## thermal ALD of Ru on Ru(10-15) from Ru(EtCp)(dmpd), then H2O, doses: 10 Pa for 2 s then 100 Pa for 10 s, with 5 s purges, dmpd: 2,4-dimethylpentadienyl
a mean-field microkinetic model on RPBE//rev-vdW-DF2 (worse than guessing on published processes) results
remark: this model missed its lab check; every site acts as a step edge in the model; the precursor already loosens a ligand as it lands; the model has no sink for the precursor's carbon, so any that stays limits growth; no sign that the precursor is stable
highest temperature of the ALD window (scanned from 50 to 400 °C): 400 °C

## thermal ALD of Ni on Ni(111) from Ni(tmeda)Cl2, then CH3CH2I, then H2, doses: 10 Pa for 2 s then 100 Pa for 10 s then 100 Pa for 10 s, with 5 s purges, tmeda: tetramethylethylenediamine
a mean-field microkinetic model on rev-vdW-DF2 (worse than guessing on published processes) results
remark: this model missed its lab check; the model has no sink for the precursor's carbon, so any that stays limits growth; no sign that the precursor is stable
highest temperature of the ALD window (scanned from 50 to 400 °C): 400 °C